Computed values

Q: What does MACE-MPA-0 (machine-learned potential) give for ordered Ba0.5Sr0.5In [No. 160]?
A: The bulk modulus B is 14 GPa.

Q: What does PBEsol+DMFT give for ZrMo2S8 [P-3m1]?
A: The calculated band gap Eg is 0.70 eV.

Task: estimate the rSCAN result for sodium indium bismuth iodide (Na2InBiI6) [No. 146].
Answer: calculated band gap Eg 1.79 eV

Task: estimate the HSE06+BSE result for cesium magnesium fluoride (CsMgF3) [No. 221] (starting from the Pm-3m structure).
Answer: real part of the complex refractive index at 589 nm with excitonic effects 1.633

Q: What does PBEsol give for the Gd-Ag-Zn compound Gd2AgZn [No. 123] ((001) biaxial strain, ε = -1%)?
A: The total magnetic moment per atom is 3.65 μB per atom.

Task: estimate the PBEsol result for LiAg2SbCl6 [No. 146].
Answer: electron effective mass m* 0.81 m0

Q: What does PET-OMAD-S (machine-learned potential) give for B2PSb [No. 160]?
A: The arithmetic mean of the Voigt and Reuss shear moduli is 92.04 GPa, the Young's modulus (Voigt–Reuss–Hill average) is 222.8 GPa, the single-crystal elastic constant C11 is 257.0 GPa, the single-crystal elastic constant C12 is 67.80 GPa, the single-crystal elastic constant C13 is 52.00 GPa and the single-crystal elastic constant C33 is 296.7 GPa.

Q: What does LDA give for TiSHCl [R3m] (+0.8% biaxial strain in the (0001) plane)?
A: The electron effective mass m* is 1.27 m0.

Q: What does PBEsol+D3 give for gallium telluride (Ga2Te3) [No. 44]?
A: The volume per atom is 29.6 Å³/atom.

Task: estimate the TASK result for strontium platinum oxide (SrPtO3) [No. 182] (with the lattice vectors of CaPtO3).
Answer: directionally averaged hole effective mass (harmonic mean) 1.967 m0

Q: What does MACE-MPA-0 (machine-learned potential) give for the Sc-Fe-Co compound Sc2FeCo3 [No. 166]?
A: The lowest optical phonon frequency at Γ (imaginary shown as negative) is 134.4 cm⁻¹.

Task: estimate the LDA result for C6Cl2N2S4 [No. 14] (remark: doubtful).
Answer: directionally averaged hole effective mass (harmonic mean) 3.447 m0

Task: estimate the PBEsol result for sodium tin sulfide (Na6SnS4) [No. 186].
Answer: volume per atom 24.5 Å³/atom

Q: What does r²SCAN give for cesium sodium chromium iodide (Cs2NaCrI6) [No. 164] (remark: doubtful)?
A: The electron effective mass m* is 1.16 m0.

Q: What does DD-RSH-CAM give for ordered In0.25Al0.75N [No. 160]?
A: The calculated band gap Eg is 2.98 eV.

Q: What does PBEsol give for Sc2In2C [R-3m] (remark: without LO-TO splitting)?
A: The maximum zone-center phonon frequency (no LO-TO splitting) is 500 cm⁻¹.